Formula	Functional	Remark	Result
orthorhombic PbZrO3(100) on a cubic ZrOS(110) substrate, fit 2	r2SCAN+rVV10	-	work of separation 0.957 J/m²; shortest distance across 2.06 Å; interface dipole -0.925 eV
hexagonal Mg(0001) on a tetragonal BaO2(001) substrate	r2SCAN+rVV10	this method failed a lab check: work of separation	work of separation 5.25 J/m²
cubic Na(110) on a cubic Pd3Sn(111) substrate	r2SCAN+rVV10	-	work of separation 1.45 J/m²; shortest distance across 2.73 Å; contact potential -1.73 eV
tetragonal In(101) on a hexagonal Zr(0001) substrate	r2SCAN+rVV10	-	work of separation 2.97 J/m²; shortest distance across 3.11 Å; contact potential -0.429 eV
orthorhombic SiB3(010) on a cubic Xe(110) substrate	r2SCAN+rVV10	-	work of separation 0.128 J/m²; shortest distance across 3.73 Å; interface dipole 0.266 eV
rhombohedral CaSnF6(01-12) on a 4H SiC(10-10) substrate	r2SCAN+rVV10	-	work of separation 2.19 J/m²; shortest distance across 1.63 Å; interface dipole 0.658 eV
tetragonal FePt(001) on a rhombohedral CuCrO2(1-102) substrate	r2SCAN+rVV10	this method failed a lab check: work of separation	work of separation 2.16 J/m²
cubic K2O(111) on a monoclinic La2SiO5(100) substrate	r2SCAN+rVV10	-	work of separation 0.921 J/m²; shortest distance across 2.28 Å; interface dipole -2.17 eV
hexagonal Zn(0001) on a tetragonal WSi2(110) substrate	r2SCAN+rVV10	-	work of separation 2.37 J/m²; shortest distance across 2.65 Å; contact potential -0.193 eV
rhombohedral MoS2(0001) on a tetragonal InPS4(100) substrate	r2SCAN+rVV10	-	work of separation 0.180 J/m²; shortest distance across 3.34 Å; interface dipole 0.0677 eV
cubic LaPd3(100) on a cubic Cu(100) substrate, fit 4	r2SCAN+rVV10	-	work of separation 3.50 J/m²; shortest distance across 2.52 Å; contact potential 0.298 eV
monoclinic MoTe2(001) on a cubic GaSb(110) substrate	r2SCAN+rVV10	this method failed a lab check: work of separation	work of separation 0.230 J/m²
tetragonal In(101) on a cubic FeRh(110) substrate, fit 3	r2SCAN+rVV10	-	work of separation 2.35 J/m²; shortest distance across 2.61 Å; contact potential -0.969 eV
cubic Ag(111) on a trigonal Ag2BaS2(0001) substrate	r2SCAN+rVV10	this method failed a lab check: work of separation	work of separation 1.14 J/m²
orthorhombic CuSe2(010) on a cubic CoSi2(111) substrate	r2SCAN+rVV10	-	work of separation 1.37 J/m²; shortest distance across 2.33 Å; contact potential -0.138 eV
hexagonal La(0001) on a hexagonal ZrTe(11-20) substrate	r2SCAN+rVV10	-	work of separation 2.06 J/m²; shortest distance across 3.23 Å; contact potential -0.354 eV
Im-3m Na(110) on I4/mmm Y2BiO2(001), fit 2	r2SCAN+rVV10	-	work of separation 1.43 J/m²; shortest distance across 3.03 Å; contact potential -1.94 eV
cubic FeCo(110) on a W(110) (Im-3m) substrate	r2SCAN+rVV10	-	work of separation 5.43 J/m²; shortest distance across 2.54 Å; contact potential 0.183 eV
hexagonal MgB2(10-11) on a hexagonal WC(10-10) substrate	r2SCAN+rVV10	-	work of separation 3.72 J/m²; shortest distance across 1.55 Å; contact potential -1.86 eV
hexagonal Zr(0001) on a hexagonal Sr(0001) substrate	r2SCAN+rVV10	-	work of separation 1.69 J/m²; shortest distance across 3.23 Å; contact potential 1.57 eV
Fm-3m Co(111) on P63/mmc Nb2GaC(0001)	r2SCAN+rVV10	-	work of separation 5.13 J/m²; shortest distance across 2.51 Å; contact potential 0.584 eV
cubic ScSe(100) on an orthorhombic TaVO5(100) substrate	r2SCAN+rVV10	this method failed a lab check: work of separation	work of separation 0.723 J/m²
R-3m MoB2(10-14) on P63/mmc Ru(10-10)	r2SCAN+rVV10	-	work of separation 4.64 J/m²; shortest distance across 2.16 Å; contact potential 0.0208 eV
tetragonal CdZnTe2(112) [zincblende (110)] on a cubic Y2O3(110) substrate	r2SCAN+rVV10	-	work of separation 0.559 J/m²; shortest distance across 1.97 Å; interface dipole 1.75 eV
hexagonal CdSe(10-10) on a cubic InSb(110) substrate	r2SCAN+rVV10	-	work of separation 0.363 J/m²; shortest distance across 2.67 Å; interface dipole 0.383 eV
hexagonal Dy(0001) on a cubic Mo(110) substrate	r2SCAN+rVV10	-	work of separation 3.56 J/m²; shortest distance across 2.77 Å; contact potential -1.32 eV
cubic Ca3PN(110) on a tetragonal SnO2(110) substrate, fit 2	r2SCAN+rVV10	-	work of separation 1.61 J/m²; shortest distance across 2.26 Å; interface dipole -3.72 eV
cubic Mg3NF3(100) on a monoclinic As2Se3(010) substrate	r2SCAN+rVV10	-	work of separation 0.444 J/m²; shortest distance across 2.83 Å; interface dipole -0.413 eV
R-3c Ni3C(01-12) on Fm-3m Au(111)	r2SCAN+rVV10	-	work of separation 3.22 J/m²; shortest distance across 2.53 Å; contact potential -0.270 eV
cubic Si(100) on a tetragonal Ba3TiS5(001) substrate	r2SCAN+rVV10	-	work of separation 1.15 J/m²; shortest distance across 2.25 Å; interface dipole 0.114 eV
cubic LaCd(110) on a cubic Cu(111) substrate, fit 3	r2SCAN+rVV10	-	work of separation 2.53 J/m²; shortest distance across 2.62 Å; contact potential -1.75 eV
P63/mmc Mg(0001) on R-3m RbLuO2(10-14)	r2SCAN+rVV10	this method failed a lab check: work of separation	work of separation 0.583 J/m²